Calculated properties

NbPd7 (I4/mmm), (100) surface, 7.8 Å film by HSE06 (remark: doubtful: it includes the strain energy of another functional's geometry) → γ_surf 1.74 J/m2